Simulation summary

When monoclinic zinc cadmium tin oxide (ZnCdSn₃O₈) in Cm (ε_[010] = +1.5%, uniaxial) is calculated with PBEsol+D3(BJ), the V/N is 13.1 Å3/atom.

We ran HISS on monoclinic PbSiGe₂ in C2/m and found that its V/N is 25.4 Å3/atom.

We ran r²SCAN+D3(BJ) on tetragonal intermetallic Ti₂RuCu in P4/mmm and found that its V/N is 14.1 Å3/atom.

We ran DFT (PBEsol) on tetragonal titanium zirconium nitride (Ti₄ZrN₄) in I4/m (-1.5% (001) biaxial strain) and found that its V/N is 10.6 Å3/atom.